At the DFT-PBE level, 4H-silicon carbide (initial space group P63mc, form 1) shows a total-energy difference E − E_R3m of -0.18 meV per atom.